r²SCAN gives As1 Ti2 Zr1 (Cmcm, No. 63) an electrons per atom (filled shells, Zr 4d) of 3.2, a band centre from the Fermi level (filled shells, Zr 4d) of -1.54 eV, an electrons per atom (filled shells, Ti 3d) of 2.9, a band centre from the Fermi level (filled shells, Ti 3d) of -1.28 eV, an electrons per atom (filled shells, As 4s) of 1.5 and a band centre from the Fermi level (filled shells, As 4s) of -11.96 eV.
r²SCAN gives Ca2 Ga1 Ir1 O6 (P21/c, No. 14) an electrons per atom (filled shells, Ga 4s) of 0.5, a band centre from the valence band top (filled shells, Ga 4s) of -7.64 eV, an electrons per atom (filled shells, Ga 4p) of 0.7, a band centre from the valence band top (filled shells, Ga 4p) of -5.43 eV, an electrons per atom (filled shells, Ir 5d) of 6.4 and a band centre from the valence band top (filled shells, Ir 5d) of -4.50 eV.
r²SCAN predicts that SrCaPd (Pnma) has an electrons per atom (filled shells, Pd 4d) of 9.7 and a band centre from the Fermi level (filled shells, Pd 4d) of -2.81 eV.
r²SCAN gives Al2 Ga2 La1 (P4/nmm, No. 129) an electrons per atom (filled shells, Ga 4p) of 2.2, a band centre from the Fermi level (filled shells, Ga 4p) of -3.51 eV, an electrons per atom (filled shells, Al 3p) of 2.0 and a band centre from the Fermi level (filled shells, Al 3p) of -4.03 eV.
r²SCAN gives VFe2Pt (P4/mmm) an electrons per atom (filled shells, V 3d) of 3.9, a band centre from the Fermi level (filled shells, V 3d) of -2.27 eV, an electrons per atom (filled shells, Fe 3d) of 6.7, a band centre from the Fermi level (filled shells, Fe 3d) of -2.83 eV, an electrons per atom (filled shells, Pt 5d) of 9.0 and a band centre from the Fermi level (filled shells, Pt 5d) of -4.34 eV.
r²SCAN predicts that Ag1 Al1 Ca2 (P4/mmm, No. 123) has an electrons per atom (filled shells, Ag 4d) of 9.9, a band centre from the Fermi level (filled shells, Ag 4d) of -4.80 eV, an electrons per atom (filled shells, Al 3p) of 3.1 and a band centre from the Fermi level (filled shells, Al 3p) of -1.24 eV.
r²SCAN gives As2 Co1 Sr1 V1 (I-4m2, No. 119) an electrons per atom (filled shells, As 4p) of 4.2 and a band centre from the Fermi level (filled shells, As 4p) of -3.47 eV.
r²SCAN gives Fr4 O8 P2 Pd1 (P-1, No. 2) an electrons per atom (filled shells, Pd 4d) of 8.6, a band centre from the valence band top (filled shells, Pd 4d) of -1.57 eV, an electrons per atom (filled shells, P 3p) of 1.1, a band centre from the valence band top (filled shells, P 3p) of -5.20 eV, an electrons per atom (filled shells, O 2p) of 5.1 and a band centre from the valence band top (filled shells, O 2p) of -3.08 eV.